Simulation summary

When TiSn2O6 in P42/mnm is calculated with DFT (r2SCAN), the electric field gradient (EFG) V$_{zz}$ at titanium nuclei is 2.64 ×10²¹ V/m², the asymmetry parameter of the electric field gradient at Ti is 0.46, the absolute value of the nuclear quadrupole coupling constant of titanium is 15.8 MHz, the highest NQR transition frequency for Ti is 3.31 MHz, the electric field gradient (EFG) V$_{zz}$ at tin nuclei is 4.55 ×10²¹ V/m² and the asymmetry parameter of the electric field gradient at Sn is 0.69.